Calculated properties

With DD-RSH-CAM, we obtain for P on Al's site in luzonite Ga3AlAs4 (space group P-43m) (an ordered alloy) a d_min(P–As), q = +2 of 2.36 Å, an off-center displacement of P (charge state +2) of 0.01 Å, a d_min(P–As), q = 0 of 2.34 Å, an off-center displacement of P (charge state 0) of 1.31 Å, a d_min(P–As), q = -1 of 2.36 Å and an off-center displacement of P (charge state -1) of 1.11 Å.